Computed values

When the neutral Sb vacancy (V_Sb) in trigonal Ga6P5Sb [P3m1, No. 156] (48-atom host supercell) is calculated with r2SCAN meta-GGA (remark: doubtful: the moment doesn't fit the electron count, so bands are partly filled on this k-mesh), the total spin moment per cell is 1.222 μ_B and the largest atomic spin magnetic moment is 0.130 μ_B.

When the (100) surface of Mg8Bi [I4/mmm] (19.4 Å film) is calculated with DFT (PBEsol), the specific surface energy is 0.74 J m-2.

When monoclinic PtZr2S6 [C2/m, No. 12] is calculated with r2SCAN+D3(BJ) (remark: doubtful), the hole effective mass (harmonic mean over directions) is 1.069 m_e.

When trigonal Al4CuAg (11-20) [P3m1, No. 156] (7.1 Å thick film) is calculated with EAM (force field), the specific surface energy is 1.15 J m-2.

When BaTiO3 (phase not stated) is measured, the electron affinity is 3.82 eV (conduction band minimum relative to vacuum). When the (001) facet of monoclinic barium metatitanate (BaTiO3) [C2/m, No. 12] (18.1 Å thick film) is calculated with r2SCAN meta-GGA, the E_vac − E_CBM is 2.78 eV.

When tetragonal CaSr4S5 [I4/mmm, No. 139] is calculated with r2SCAN meta-GGA, the formation energy from the elements is -2.47 eV atom⁻¹.

We ran r2SCAN meta-GGA on Cr substituting for Si (Cr_Si) in akimotoite (magnesium metasilicate) (1 out of 8) and found that its unit cell dimension a is 4.762 Å, its c-axis lattice parameter is 13.58 Å, its average nearest-neighbor distance at the 6-coordinate dopant site is 1.900 Å and its ΔV_atom/V_atom is 1.486 %.

We ran r2SCAN meta-GGA on Pb substituting for Tl in TlCoF6 [R-3] (1 in 4) and found that its total spin moment per cell is 15 μ_B.

We ran HSE12s on the (110) surface of Co2GaGe [Fm-3m] (4.0 Å film) and found that its average DOS within approximately ±0.2 eV of the Fermi level is 0.270 states/eV per atom and its spin polarisation near the Fermi level is 8.63 %.

When monoclinic BiAgBaTe3 [P2_1/m, No. 11] is calculated with HSE06 hybrid DFT, the calculated E_g^dir is 1.340 eV.

We ran PET-OMAD-S (machine-learned potential) on Sn substituting for Al (Sn_Al) in tetragonal AlRu4Sc2Mg [P4/mmm, No. 123] (1 out of 4) and found that its substitutional energy is 0.26 eV.

When a neutral La-on-Ca antisite (La_Ca) (site 1 of 2) in tetragonal Sn12LaCa3 [P4/mmm, No. 123] (supercell size: 32 atoms, reference: pure elements) is calculated with PET-OMat-S (machine-learned potential), the E_f is -0.80 eV.

We ran OFR2 on cubic Fe12NbTa3 [Im-3m, No. 229] and found that its calculated energy band gap is 0.00 eV.

When As substituting for S (As_S) (site 1 of 7) in trigonal Mo2Nb2S7Se [P3m1, No. 156] (1 out of 21) is calculated with r2SCAN+D3(BJ), the average DOS within approximately ±0.4 eV of the Fermi level is 0.377 states/eV per atom.

When tetragonal SnFeLaN [P4/nmm, No. 129] is calculated with r2SCAN meta-GGA, the net magnetic moment μ is 0.59 Bohr magnetons per atom.

We ran PET-OMat-S (machine-learned potential) on tetragonal Cu2Ni3Co2 [I4mm, No. 107] and found that its C44 is 111.1 GPa, its ν (Hill average) is 0.304, its polycrystalline longitudinal sound velocity is 5.627 km s⁻¹, its v_t (polycrystal) is 2.988 km s⁻¹ and its Debye temperature (elastic) is 446.1 K.